First-principles data

GGA-PBE gives rhombohedral NaInF4 in R-3m a bulk modulus K of 58 GPa.

HSE predicts that monoclinic Sn4S2TeSe in Pm has a theoretical energy gap of 0.9 eV.